Benchmark for Cr3Ge (Pm-3n)

### Superconducting temperature
| source | value | notes |
|---|---|---|
| experiment | 1.2 K | A15 |
| isotropic Eliashberg theory in PBEsol | 0.6 K | calculated |
| anisotropic Eliashberg theory in PBEsol | 0.8 K | calculated |

### Lattice constant a
| source | value | notes |
|---|---|---|
| experiment | 4.623 Å | β-W type |
| experiment | 4.63 Å | A15 |
| r²SCAN | 4.546 Å | calculated |
| GGA-PBEsol | 4.528 Å | calculated |
| GGA-PBE | 4.582 Å | calculated |

### Density
| source | value | notes |
|---|---|---|
| experiment | 7.68 g/cm³ | cubic |
| experiment | 7.28 g/cm³ | cubic |
| GGA-PBE | 7.89 g/cm³ | calculated |
| GGA-PBEsol | 8.18 g/cm³ | calculated |
| r²SCAN | 7.43 g/cm³ | calculated |

### Band gap
| source | value | notes |
|---|---|---|
| experiment | 0 eV | A15, a metal, no gap |
| MS-B86bl | 0.00 eV | calculated |
| r²SCAN | 0.00 eV | calculated |
| M06-SX | 0.00 eV | calculated |
| TPSS | 0.00 eV | calculated |
| EV93 | 0.00 eV | calculated |
| DFT-LDA | 0.00 eV | calculated |
| PBEsol+SOC | 0.00 eV | calculated |
| GGA-PBEsol | 0.00 eV | calculated |
| HSE | 0.00 eV | calculated |
| SG4 | 0.00 eV | calculated |
| GGA-PBE | 0.00 eV | calculated |
| mBEEF | 0.00 eV | calculated |
| LAK | 0.00 eV | calculated |
| WC | 0.00 eV | calculated |